First-principles data

Ag₄Cu₃ (C2/m, no. 12) / HSE06 / D(E) averaged from about 0.2 eV below to about 0.2 eV above EF: 0.217 states/eV per atom
Fe2P-type Pt₂Ge, substitutional Pd impurity at the Pt site (Pd_{Pt}) (10-fold site), 8.33% Pd-doped / PBEsol (remark: doubtful) / D(E) averaged from about 0.4 eV below to about 0.4 eV above EF: 0.276 states/eV per atom
Ba₂CuGe₂O₇ (P-42₁m, no. 113), (100) surface, t_film = 8.5 Å / PBEsol / maximum spin magnetic moment on a single atom: 0.496 μ_B
BaCu₂Te₂ (Pnma, no. 62), (010) surface, t_film = 4.4 Å / PBEsol / computed lowest direct bandgap: 1.226 eV